Computed values

Task: estimate the revPBE+D3(BJ) result for the (11-20) surface of CuPt-ordered Ga0.5Al0.5As (8.0 Å slab).
Answer: ionization potential 5.1 eV